Calculated properties

With r²SCAN, we obtain for the Σ5 (210)[001] symmetric tilt grain boundary in fcc Al (pulled along its normal at 0 K with the lateral lattice held, 32-site bicrystal 4.0 Å across at its narrowest with boundaries 15 Å apart, 450 eV cutoff, strain counted from the clean bicrystal's length) a distance between the Al-Al neighbours that the load stretches most (at 0% strain) of 3.04 Å and a radius of the largest void, to the nearest nucleus (at 0% strain) of 2.3 Å.